Within RPA@r²SCAN, orthorhombic V₄Ni₂Pd (Cmmm, No. 65) is found to have an energy of formation of -0.1 eV per atom. Within r²SCAN-L, monoclinic InSbS₄ (P2/m, No. 10) (remark: doubtful: it includes the strain energy of another functional's geometry) is found to have an energy of formation of -0.4 eV per atom. Within r2SCAN, EuIn2Ir4Ge4 (I-42m) is found to have an energy of formation of -0.6 eV per atom. Within HSE06, monoclinic MnPt₅ (C2/m, No. 12) (remark: not the ground state; doubtful) is found to have an energy of formation of -0.4 eV per atom. Within r2SCAN, hexagonal TiCoGe (P6₃mc, No. 186) is found to have an energy of formation of -0.5 eV per atom. Within rVV10, IrIBr2 (C2) is found to have an energy of formation of -0.5 eV per atom. monoclinic ordered PbS₀.₆₂₅Se₀.₃₇₅ (Cm, No. 8) was studied in SevenNet-0 (machine-learned potential), where its energy of formation equals -0.6 eV per atom. monoclinic HfV₃Co₄Si₄ (Pm, No. 6) was studied in PBEsol, where its energy of formation equals -0.7 eV per atom. Nb2CoPtGe2 (Pmc21) was studied in PBEsol, where its energy of formation equals -0.6 eV per atom. Ti2Ni3Si4 (Cmce) was studied in HSE06 (remark: doubtful: it includes the strain energy of another functional's geometry), where its energy of formation equals -0.7 eV per atom. Within r²SCAN+SOC, rhombohedral BaMgPdAl (R3m, No. 160) is found to have an energy of formation of -0.4 eV per atom. Within SCAN, monoclinic CsLi₃Ta₂Nb₂S₁₂ (C2/m, No. 12) (remark: doubtful: it includes the strain energy of another functional's geometry) is found to have an energy of formation of -1.1 eV per atom. tetragonal RbCaF₃ (P4/mbm, No. 127) was studied in PET-MAD-S 1.6 (machine-learned potential), where its energy of formation equals -3.7 eV per atom. orthorhombic Y₃As₂PO₁₂ (C222, No. 21) was studied in PBEsol, where its energy of formation equals -2.4 eV per atom. trigonal Sr₃ZnNb₂O₉ (P3̄m1, No. 164) was studied in LDA (remark: doubtful: it includes the strain energy of another functional's geometry), where its energy of formation equals -3.1 eV per atom. Within PET-MAD-S 1.6 (machine-learned potential), rhombohedral Pd₄AsN₇ (R3, No. 146) is found to have an energy of formation of 0.4 eV per atom. Within r2SCAN, triclinic Sc₁₀FeRu (P1̄, No. 2) is found to have an energy of formation of -0.1 eV per atom. A two-dimensional structure of monoclinic HfTe₅ (Cm, No. 8) (number of layers: 1) was studied in r²SCAN+D3(BJ), where its energy of formation equals -0.4 eV per atom. monoclinic TaNbNi₂Al₄ (Cm, No. 8) was studied in rev-vdW-DF2 (remark: doubtful: it includes the strain energy of another functional's geometry), where its energy of formation equals -0.2 eV per atom. Within PET-MAD-S 1.6 (machine-learned potential), orthorhombic CaMg₂CdTe₃Se (Immm, No. 71) is found to have an energy of formation of -1.1 eV per atom. monoclinic Mg₃ZnS₂Se₂ (Pm, No. 6) was studied in PET-OMat-S (machine-learned potential), where its energy of formation equals -1.2 eV per atom. Within PET-OMat-S (machine-learned potential), monoclinic Ba₆Sn₃Al₂In (Cm, No. 8) is found to have an energy of formation of -0.4 eV per atom. Within r²SCAN+rVV10, tetragonal MgTi (P4/nmm, No. 129) is found to have an energy of formation of 0.0 eV per atom. tetragonal CaCuBi (P4/nmm, No. 129) was studied in SevenNet-l3i5 (machine-learned potential), where its energy of formation equals -0.5 eV per atom. monoclinic InGaNAs (Cm, No. 8) was studied in r²SCAN+rVV10 (remark: doubtful: it includes the strain energy of another functional's geometry), where its energy of formation equals -0.1 eV per atom. Within PET-OMat-S (machine-learned potential), hexagonal RhCo₄ (P6̄m2, No. 187) is found to have an energy of formation of 0.0 eV per atom. trigonal InGa₃Al₂N₆ (P31m, No. 157) was studied in PET-MAD-S 1.6 (machine-learned potential), where its energy of formation equals -0.9 eV per atom. Within PET-OMAD-S (machine-learned potential), orthorhombic Y₂LuAu₅ (Amm2, No. 38) is found to have an energy of formation of -0.8 eV per atom. monoclinic Pd₈Si₂S (C2/m, No. 12) was studied in HSE06 (remark: doubtful: it includes the strain energy of another functional's geometry), where its energy of formation equals -0.6 eV per atom. orthorhombic Ti₃VN₂ (Imma, No. 74) was studied in r2SCAN, where its energy of formation equals -1.4 eV per atom. orthorhombic Nb₃TaCo₄Si₄ (Pmm2, No. 25) was studied in HSE06 (remark: doubtful), where its energy of formation equals -0.4 eV per atom. LaPd4Ga (Cmmm) was studied in PBEsol, where its energy of formation equals -0.8 eV per atom.